DFT results

According to optB88-vdW, the Nb₂CN(112̄0) surface (space group P6̄m2, No. 187) (4.5 Å thick layer) has an E_vac − EF of 4.27 eV.